Calculated properties

Crystal & Symmetry & Theory & Formation energy from the elements [eV per atom] \\
\hline
tetragonal TaVI$_{6}$ & P4$_{2}$/m & r2SCAN+U+rVV10 & -0.56 \\
orthorhombic Ta$_{7}$Si & Cmcm & r2SCAN & -0.18 \\
monoclinic YCuNiS$_{4}$ & P2/m & r2SCAN+rVV10 & -1.07 \\
trigonal NiAlAsSe & P3m1 & r2SCAN+rVV10 & -0.51 \\
Ag3RhHfO5 & P-1 & r2SCAN+rVV10 & -1.46 \\
orthorhombic NiMnRuO$_{4}$ & Imma & r2SCAN+U & -1.47 \\
monoclinic La$_{3}$Si$_{3}$Sb & P2/m & r2SCAN & -0.90 \\
YbSiBr6 & P-1 & r2SCAN+rVV10 & -1.40 \\
tetragonal CrTaO$_{4}$ & I4$_{1}$md & r2SCAN+U & -2.88 \\
cubic RbRaAs & F$\bar{4}$3m & r2SCAN & -0.84 \\
ErMn3B & P4mm & r2SCAN & -0.07 \\
monoclinic TaNbOs$_{8}$ & C2 & r2SCAN & -0.05 \\
orthorhombic Na$_{2}$YbMgS$_{3}$ & Pnma & r2SCAN & -1.70 \\
PdHf2O5 & P4/mbm & r2SCAN & -2.68 \\
monoclinic Ca$_{2}$Pd(PO$_{4}$)$_{2}$ & C2/m & r2SCAN & -2.60 \\
tetragonal YPt$_{4}$In$_{2}$ & I4/mmm & r2SCAN & -0.77 \\